Computed values

Calculations on the aqueous cleavage of the Si-C bond of Si(OH)3-C2H5 (a cluster model of a low-k film, as made or after a plasma) by F⁻ (associative pathway, 3 additional explicit waters, etchant concentration 1 mol/L) with LC-ωPBE-D3(BJ)/SMD//B3LYP-D4 (remark: this method missed its lab check) yield a Gibbs free energy barrier at 25 °C (largest rise from the reactants or any preceding minimum) of 184.8 kJ/mol and a log10 of the reaction rate per bond in 1/s from the Eyring equation at 25 °C with 1 M etchant of -19.6.